{"compound": "surface reaction AlH3F(ads) + RuOF3(ads) → RuHOF3(ads) + AlH2F(ads) on Ru(0001)", "method": "optB88-vdW//rev-vdW-DF2", "remark": "this method puts whole depositions too far uphill", "surface reaction energy ΔE, each adsorbate in its own cell [eV]": 0.47}
{"compound": "surface reaction MoO2I2(ads) + AlH2(ads) → AlH2I(ads) + MoO2I(ads) on Mo(110)", "method": "RPBE//rev-vdW-DF2", "remark": "this method puts whole depositions too far uphill; a bond is so stretched that an adsorbate may be little more than its pieces", "surface reaction energy ΔE, each adsorbate in its own cell [eV]": -0.15}
{"compound": "SiOCH model surface of methylated a-SiO2 (2.8 Si-CH3/nm², 1.4 OH/nm²)", "system": "reaction O-H* + Ru(EtCp)2 → O-Ru(EtCp)* + EtCpH (Ru(EtCp)2 = bis(ethylcyclopentadienyl)ruthenium) at a full inhibitor layer of benzoic acid (bound by PhCOOH + OH* → C7H5O2* + H2O; 0.7 per nm²), 1.45 nm² supercell", "method": "r2SCAN+rVV10", "remark": "not checked against measurements; one patch of a glass that a learned potential made; the separated products may be too high; the slab may have a lower form", "energy of the separated products relative to the separated reactants [eV]": 2.42}
{"compound": "Ti(HI)(NH)(ads) → Ti(NH)(ads) + HI(ads) on mixed-terminated (N/Ti) TiN(100)", "method": "optB88-vdW//rev-vdW-DF2", "remark": "this method puts whole depositions too far uphill", "surface reaction energy ΔE, each adsorbate in its own cell [eV]": 0.52}